Calculated properties

When B substituting Si at the Σ3 (112)[1-10] symmetric tilt GB in Fm3̄m fluorite CoSi2 (substitutional at a Si site 1.2 Å from the GB plane, one solute per 1.04 nm²) is calculated with DFT-r2SCAN (remark: not checked against measurements), the segregation energy from a substitutional site in bulk CoSi2 (negative if bound) is -0.94 eV.